crystal  case  theory  remark  std dev of initial-state ΔBE(Zn 1s) over atomic sites [eV]  initial-state min(E_B) − ⟨E_B⟩ for Zn 1s [eV]  max. initial-state Zn 1s BE shift (vs. the mean of these Zn atoms) [eV]
amorphous multicomponent oxide with In, Ga and Zn cations in a mole ratio of 3:2:1  12 Zn atoms, pristine, quenched model 6  DFT (r2SCAN)  not checked against measurements; a learned potential made the glass  0.24  -0.49  0.31